Crystal, Space group, Method, Hole eff. mass (ab plane) [m₀], Effective mass of holes in the c direction [m₀]
tetragonal Sn2KI5, I4/mcm, r2SCAN+rVV10, 1.4, 2.5